Calculations on a freestanding ZrO2 membrane with (100) faces and 6 cation layers, derived from the polar oIII polymorph (Pca2_1) (polar axis along c, 1×2 supercell, clean surfaces, 2 Ga substituting for Zr in the second cation layer, 1 O vacancy, both per 51 Å² supercell) with LDA on r2SCAN+rVV10 geometries (remark: the same calculation in r2SCAN+rVV10 missed its lab check; includes the doped film's leaving its phase; the doped film is only metastable with the dopants in the middle) yield a segregation energy from the film's middle (negative if favorable) of -0.701 eV per Ga.